Computed values

Formula	Symmetry	Functional	Frequency of the lowest Γ-point optical mode (negative values denote imaginary frequencies) [cm^-1]
Ba2Bi2S5	C2/m	MACE-MPA-0 (machine-learned potential)	44.87
Y$_{5}$NiAu$_{4}$ intermetallic	P4/mmm, #123	PBEsol	29.38
IrPTe	P21/c	PBEsol	99.72
niobium iridium palladium silicide Nb$_{2}$IrPdSi$_{2}$	Pmc2$_{1}$, #26	MACE-MPA-0 (machine-learned potential)	87.64